DFT results

r²SCAN run on TaRu3 (space group P-6m2) finished: Re εr at 633 nm wavelength = -1.8, imaginary dielectric function ε2(633 nm) = 51
r²SCAN run on Zr2TaB6 (space group P6/mmm, no. 191) finished: Re εr at 633 nm wavelength = -0.62, imaginary dielectric function ε2(633 nm) = 15
r²SCAN run on Sc3Ag4Ge2 (space group P-62m, no. 189) finished: Re εr at 633 nm wavelength = 6.5, imaginary dielectric function ε2(633 nm) = 21
r²SCAN run on Zr2NiAl3 (space group P6_3/mmc, no. 194) finished: Re εr at 633 nm wavelength = 3.1, imaginary dielectric function ε2(633 nm) = 22